Simulation summary

HSE06 on r2SCAN geometries run on InGaZnO4 in a low-density amorphous state at 4.75 g/cm³, O atom (bonded to 1 In, 1 Ga and 1 Zn at 1.78 to 2.16 Å), quenched structure 8, no defects (remark: such values missed their lab check; a learned potential made the glass) finished: nuclear quadrupole coupling constant C_Q of ¹⁷O = 4.92 MHz